Simulation summary

gaseous W(NO)⁻, triplet, anion of: nitrosyltungsten
functional: ωB97X-D3(BJ)
remark: a ground state's spin is unsure
tungsten–nitrogen distance: 1.737 angstrom

gaseous W(N2), name: (dinitrogen)tungsten
functional: ωB97X-D3(BJ)
remark: a ground state's spin is unsure
distance between the central W atom and a coordinating N atom: 1.983 angstrom